DFT results

Crystal; Symmetry; System; Functional; Energy relative to the R-3 order with 67% unlike pairs [meV/atom]
rhombohedral Ag₂TeCl₆; R3̄; R3 chemical order, 67% hetero-pairs; rev-vdW-DF2; 0.001